{"formula": "the reaction Ni(Me-amd)2* → Ni(CH3NC(CH3)NCH2)(Me-amd)* + H* on Al/Ni-terminated NiAl(110) precovered with 7.3 CH3 per nm²", "case": "1.64 nm² cell, Me-amd: N,N'-dimethylacetamidinate", "xc": "harmonic transition-state theory on rev-vdW-DF2", "remark": "this method missed its lab check on clean surfaces' barriers; the barrier may be far too high, as the path may not begin at the reactant's lowest pose; the surface itself rearranges; the layer rearranges into a higher form than its reference, and a lower one may exist; may be too fast, as any rise to the separated fragments isn't counted", "log10 of the reactive sticking probability at 300 °C, assuming no blocking by the layer": -14.7}